When lead replacing aluminum (Pb_Al) (next to 2 Ag and 10 Al) in AgAl6 [C2/m] (8.33% Pb substitution) is calculated with DFT (PBEsol), the density of electronic states g(E) within roughly 0.4 eV on either side of the Fermi level is 0.360 states/eV per atom.
We ran r2SCAN meta-GGA on palladium replacing iridium (Pd_Ir) in C15 YIr2 (on 1 of 16 sublattice sites) and found that its density of electronic states g(E) within roughly 0.4 eV on either side of the Fermi level is 0.654 states/eV per atom.
We ran DFT (PBE) on LuScSbBi [R3m] and found that its density of electronic states g(E) within roughly 0.4 eV on either side of the Fermi level is 0.188 states/eV per atom.
When Ti5Nb2C3N4 [R3m] is calculated with DFT-LDA, the density of electronic states g(E) within roughly 0.4 eV on either side of the Fermi level is 0.346 states/eV per atom.
When Ru substituting for Fe (next to 4 Co, 4 Fe and 4 Ni) in Fe6Co3PdNi2 [Cmmm] (8.33% Ru) is calculated with DFT (PBEsol), the density of electronic states g(E) within roughly 0.4 eV on either side of the Fermi level is 1.102 states/eV per atom, the spin polarization near the Fermi level is -16.13 %, the total spin moment per cell is 38.65 Bohr magnetons and the largest on-site spin moment is 2.610 Bohr magnetons.
When SnPb3Ge4 [I-42m] is calculated with r2SCAN meta-GGA, the density of electronic states g(E) within roughly 0.4 eV on either side of the Fermi level is 0.122 states/eV per atom.
We ran DFT (PBEsol) on chlorine replacing nitrogen (Cl_N) (site 2 of 2) in Hf5CN4 [Immm] (12.5% Cl substitution) and found that its density of electronic states g(E) within roughly 0.4 eV on either side of the Fermi level is 0.291 states/eV per atom.
When W2Ta2S3Se5 [P3m1] is calculated with r2SCAN meta-GGA, the density of electronic states g(E) within roughly 0.4 eV on either side of the Fermi level is 0.352 states/eV per atom.
When Si substituting for Al (site 2 of 3) in MoAl5 [P6322] (1 in 30) is calculated with r2SCAN meta-GGA, the density of electronic states g(E) within roughly 0.4 eV on either side of the Fermi level is 0.202 states/eV per atom.
We ran DFT-LDA on SiC [Cm] and found that its density of electronic states g(E) within roughly 0.4 eV on either side of the Fermi level is 0.129 states/eV per atom.
We ran DFT-LDA on breithauptite (NiSb) and found that its density of electronic states g(E) within roughly 0.4 eV on either side of the Fermi level is 0.537 states/eV per atom.
We ran RPBE on silicon replacing gallium (Si_Ga) (4-fold site) in Pt3Ga7 [Im-3m] (on 1 of 28 sublattice sites) and found that its density of electronic states g(E) within roughly 0.4 eV on either side of the Fermi level is 0.222 states/eV per atom.
When zinc at a substitutional site (Zn_Cu) in Cu [Fm-3m] (on 1 of 27 sublattice sites) is calculated with DFT (PBEsol) (remark: doubtful: the k-mesh, or the interpolation on it, may be too coarse), the density of electronic states g(E) within roughly 0.4 eV on either side of the Fermi level is 0.315 states/eV per atom.
When a neutral silicon-site vacancy (V_Si) (next to 4 Sn) in ordered Sn0.6Si0.4 [R-3m] (30-atom supercell) is calculated with DFT (PBE), the density of electronic states g(E) within roughly 0.4 eV on either side of the Fermi level is 0.235 states/eV per atom.
When aluminum replacing cadmium (Al_Cd) in SnCdSe2 [P4/mmm] (on 1 of 8 sublattice sites) is calculated with r2SCAN meta-GGA, the density of electronic states g(E) within roughly 0.4 eV on either side of the Fermi level is 0.161 states/eV per atom.
We ran PW91 on Ti4Al3Si4Ge [C2] and found that its density of electronic states g(E) within roughly 0.4 eV on either side of the Fermi level is 0.662 states/eV per atom and its ΔE_mix vs. Fdd2 TiSiGe and Fdd2 TiAlSi is -12.68 meV/atom.
We ran PW91 on CaAl2Si2 [P-3m1] and found that its density of electronic states g(E) within roughly 0.4 eV on either side of the Fermi level is 0.142 states/eV per atom.
When Ba3N [P-31m] is calculated with DFT (PBE), the density of electronic states g(E) within roughly 0.4 eV on either side of the Fermi level is 0.868 states/eV per atom.
We ran DFT (PBE) on sulfur replacing nitrogen (S_N) (site 2 of 2) in delta-MoN [P63mc] (on 1 of 16 sublattice sites) and found that its density of electronic states g(E) within roughly 0.4 eV on either side of the Fermi level is 0.432 states/eV per atom.
We ran LAK on Li7Sn2 [Cmmm] and found that its density of electronic states g(E) within roughly 0.4 eV on either side of the Fermi level is 0.148 states/eV per atom.
When TaWS4 [Pmma] is calculated with PBE+D3(BJ), the density of electronic states g(E) within roughly 0.4 eV on either side of the Fermi level is 0.404 states/eV per atom.
When antimony replacing silicon (Sb_Si) (next to 4 C) in ordered Si1.5Ge0.5C [I-4m2] (on 1 of 15 sublattice sites) is calculated with DFT (PBEsol), the density of electronic states g(E) within roughly 0.4 eV on either side of the Fermi level is 0.243 states/eV per atom.
We ran DFT (PBE) on a neutral tantalum-site vacancy (V_Ta) in Ta2NbWAl12 [Pmmm] (32-atom supercell) (remark: doubtful: the average over energy may be far from the value at the Fermi level itself, and can even change the other way) and found that its density of electronic states g(E) within roughly 0.4 eV on either side of the Fermi level is 0.282 states/eV per atom.
We ran DFT (PBEsol) on Ti2WMoAl12 [I4/mmm] and found that its density of electronic states g(E) within roughly 0.4 eV on either side of the Fermi level is 0.346 states/eV per atom.